DFT results

1. Hf$_{2}$Zr$_{2}$Se$_{3}$S$_{5}$, ultrathin sheet: GGA-PBE (remark: doubtful: it includes the strain energy of another functional's geometry) energy of mixing from HfZrSe4 and HfZrS4 as such sheets 1.204 meV/atom